Simulation summary

1. Ba-Rh-Pt-Au compound BaRhPt₃Au (space group P-6m2): r2SCAN meta-GGA net magnetization 0.0 μB per atom
2. CrLaOS₂ (space group Pnma): r2SCAN meta-GGA net magnetization 0.6 μB per atom
3. VCa₂O₄Cl (space group Pbcm): r2SCAN meta-GGA net magnetization 0.0 μB per atom
4. LiMg₃Mn₂H₁₂ (lithium magnesium manganese hydride) (space group R-3m): r2SCAN meta-GGA (remark: the magnetic order is undecided) net magnetization 0.1 μB per atom
5. SbSe2Br7 (space group P21/m): r2SCAN+D4 net magnetization 0.0 μB per atom
6. NiVO₅As (space group C2/c): r2SCAN+U (remark: the magnetic order is undecided) net magnetization 0.5 μB per atom
7. Sr₂Ni₂O₅ (strontium nickel oxide) (space group Ima2): r2SCAN meta-GGA (remark: the magnetic order is undecided) net magnetization 0.2 μB per atom
8. LaBiFe₂O₆ (lanthanum bismuth iron oxide) (space group Cm): r2SCAN meta-GGA net magnetization 0.0 μB per atom
9. MnBa₂Sb₂O (space group I-4m2): r2SCAN meta-GGA net magnetization 0.0 μB per atom
10. cristobalite-like boron phosphate: r2SCAN+rVV10 net magnetization 0.0 μB per atom
11. CsCl-type RuTa: DFT (PBE) net magnetization 0.0 μB per atom
12. Hf-Co compound Hf₂Co₁₁ (space group P-1): r2SCAN meta-GGA net magnetization 1.4 μB per atom